With DFT-PBEsol, we obtain for orthorhombic Ti2Pt3Ni3 (Pmmm) (uniaxial [010] strain of +1%, laterally clamped) a strain energy E_s of 1.310 meV per atom and a uniaxial stress (tension positive) of 3.611 GPa.
Calculations on monoclinic Ag2HgSiSe2Te2 (Pm) (-3.6% uniaxial deformation along [001]) with DFT-r2SCAN yield a strain energy E_s of 4.550 meV per atom and a uniaxial stress (tension positive) of -1.359 GPa.
Calculations on trigonal SnPt4S3Se7 (P3m1) ((0001) in-plane biaxial strain of -2.25%) with r²SCAN+D3(BJ) yield a strain energy E_s of 12.41 meV per atom and an average of the two in-plane principal stresses (tension taken as positive) of -4.184 GPa.
Calculations on Co4Ga (I4/m) (-3.6% biaxial strain in the (001) plane, other dimensions held) with MACE-MPA-0 (machine-learned potential) yield a strain energy E_s of 40.15 meV per atom and an average of the two in-plane principal stresses (tension taken as positive) of -17.77 GPa.
With MEAM (force field), we obtain for tetragonal W4Ni (I4/m) ((001) in-plane biaxial strain of -3%) (remark: doubtful: it relaxed to a cell whose proportions differ from the given one's by over 8%) a strain energy E_s of 40.60 meV per atom and an average of the two in-plane principal stresses (tension taken as positive) of -15.37 GPa.
Calculations on orthorhombic LaCuAg3Si2 (Amm2) ((001) in-plane biaxial strain of -3%) with DFT-PBEsol (remark: doubtful) yield a strain energy E_s of 13.00 meV per atom.
Calculations on PdPt3In4 (Im-3m) (+1.5% uniaxial strain along [110]) with CHGNet 0.3.0 (machine-learned potential) yield a strain energy E_s of -0.362 meV per atom and a uniaxial stress (tension positive) of -0.390 GPa.
With rev-vdW-DF2, we obtain for HfSnS2Te2 (P-3m1) (-2% biaxial strain in the (0001) plane) (remark: doubtful) a strain energy E_s of 7.530 meV per atom.
With PET-OMat-S (machine-learned potential), we obtain for tetragonal Au8Ag (I4/mmm) (-1% uniaxial deformation along [110]) (remark: doubtful: it relaxed to a cell whose proportions differ from the given one's by over 8%) a strain energy E_s of 0.206 meV per atom and a uniaxial stress (tension positive) of -0.270 GPa.
With DFT-PBEsol, we obtain for tetragonal HgAl2Po4 (I-4) ((001) in-plane biaxial strain of +1%) a strain energy E_s of 0.599 meV per atom and an average of the two in-plane principal stresses (tension taken as positive) of 0.289 GPa.
Calculations on rhombohedral Zn5S3Se2 (R3m) (-1.5% uniaxial deformation along [0001]) with Stillinger-Weber (force field) yield a strain energy E_s of 1.410 meV per atom and a uniaxial stress (tension positive) of -1.450 GPa.
Calculations on monoclinic In4Ga2AlAs7 (C2) ((001) in-plane biaxial strain of -0.8%) with DFT-PBEsol yield a strain energy E_s of 1.247 meV per atom and an average of the two in-plane principal stresses (tension taken as positive) of -0.876 GPa.